Computed values

compound; system; method; remark; harmonic wavenumber [cm-1]
α-cristobalite SiO2(101) with 4.9 single silanols per nm²; "band of the bend of OH bonded to Ru and Si (mixed with the rock of CH3 bonded to C; one mode per cell) at the reacting site after the step O-H* + Ru(EtCp)(dmpd) → O-Ru(dmpd)* + EtCpH (dmpd = 2,4-dimethylpentadienyl), 1.6 nm² cell"; PBEsol; "such values missed their lab check in r2SCAN+rVV10; the product may have lower forms"; 1033